A neutral vacancy on the S sublattice in Ag2HgGeTe2S2 (C2, #5) (S-rich limit) was studied in r²SCAN, where its defect formation energy equals 1.5 eV.

A neutral vacancy on the S sublattice in AgRhS2 (P2_1/m, #11) (S-rich limit) was studied in r²SCAN, where its defect formation energy equals 2.2 eV.

A neutral vacancy on the Pt sublattice in MnPt3 (I4/mmm, #139) (Pt-rich limit) was studied in r²SCAN, where its defect formation energy equals 0.8 eV.

A neutral vacancy on the Ga sublattice in defect chalcopyrite mercury gallium selenide (I-4, #82) (Ga-rich limit) was studied in r2SCAN+rVV10, where its defect formation energy equals 3.7 eV.

A neutral vacancy on the Cd sublattice in zincblende cadmium sulfide (F-43m, #216) (Cd-rich limit) was studied in r2SCANh, where its defect formation energy equals 4.5 eV.

A neutral vacancy on the S sublattice in AgCuHgGeS4 (I-4, #82) (S-rich limit) was studied in r²SCAN, where its defect formation energy equals 1.7 eV.

Within r2SCAN+U, a neutral vacancy on the O sublattice in CaMnSnO4 (Pmc2_1, #26) (O-rich limit) is found to have a defect formation energy of 3.9 eV.

Within r²SCAN, a neutral W vacancy in Gd2W4O15 (P21/c) (W-rich) is found to have a defect formation energy of 11.8 eV.

Within r²SCAN, a neutral vacancy on the In sublattice in Sc4InN3 (P6_3/mmc, #194) (In-rich limit) is found to have a defect formation energy of 2.2 eV.

A neutral Cd vacancy in Cd2TeS (Pmc21) (Cd-rich) was studied in r2SCAN+rVV10, where its defect formation energy equals 3.0 eV.

A neutral vacancy on the O sublattice in CaLaGa3O7 (Cmm2, #35) (O-rich limit) was studied in HSE, where its defect formation energy equals 3.9 eV.

A neutral Zn vacancy in Ag2ZnSnTeS3 (Cm) (Zn-rich) was studied in r2SCAN+rVV10, where its defect formation energy equals 2.3 eV.

Within r²SCAN, a neutral vacancy on the N sublattice in wurtsalt ZnZrN2 (P3m1, #156) (N-rich limit) is found to have a defect formation energy of 3.3 eV.

A neutral vacancy on the O sublattice in bismuth niobate (P-1, #2) (O-rich limit) was studied in r²SCAN, where its defect formation energy equals 4.1 eV.

A neutral vacancy on the O sublattice in SrRu3O9 (P2_1/m, #11) (O-rich limit) was studied in r²SCAN, where its defect formation energy equals 0.8 eV.

Within r²SCAN, a neutral vacancy on the N sublattice in Ba3SnN (P6_3/mmc, #194) (N-rich limit) is found to have a defect formation energy of 0.3 eV.